Simulation summary

1. monoclinic La₆As₃BiSb₂ (C2/m): GGA-PBEsol formation energy -1.31 eV per atom
2. rhombohedral Ta₃V₃RhNi (R3): GGA-PBEsol formation energy -0.21 eV per atom
3. orthorhombic Ba₂SeTe (Pmmn): SevenNet-l3i5+D3(BJ) (machine-learned potential) formation energy -1.95 eV per atom
4. trigonal PdTl₂F₆ (P-3m1): r²SCAN+SOC formation energy -1.77 eV per atom
5. rhombohedral Pt₂Cu (R-3m): HSE (remark: doubtful: it includes the strain energy of another functional's geometry) formation energy -0.13 eV per atom
6. Zr4SiC2P (P-6m2): OFR2 (remark: doubtful: it includes the strain energy of another functional's geometry) formation energy -1.05 eV per atom
7. monoclinic Sr₂AgB₂S₆ (C2/m): HSE (remark: doubtful: it includes the strain energy of another functional's geometry) formation energy -1.03 eV per atom
8. tetragonal Ta₄Nb₄Mo (I4/mmm): GGA-PBEsol formation energy -0.05 eV per atom
9. Nb2Mo2CN3 (P2/m): GGA-PBEsol formation energy -0.80 eV per atom
10. orthorhombic Rh₅Ge₃ (Pbam): GGA-PBEsol formation energy -0.50 eV per atom
11. triclinic Cd₂Pb₄Sn₆Te₁₀SeS (P1): GGA-PBEsol formation energy -0.32 eV per atom
12. monoclinic HfZr₂STe₅ (Cm): TM (remark: doubtful: it includes the strain energy of another functional's geometry) formation energy -1.03 eV per atom
13. orthorhombic Sr₃CoRh₂Ir₃Ge₆ (F222): MS-PBEl (remark: doubtful: it includes the strain energy of another functional's geometry) formation energy -0.67 eV per atom
14. orthorhombic RuPd₅Pt₃ (Imm2): PET-OMat-S (machine-learned potential) formation energy 0.01 eV per atom
15. cubic CuAlGe (F-43m): TM (remark: doubtful: it includes the strain energy of another functional's geometry) formation energy -0.06 eV per atom
16. tetragonal Sc₄RhPd₃ (P4/mmm): HSE (remark: doubtful: it includes the strain energy of another functional's geometry) formation energy -1.09 eV per atom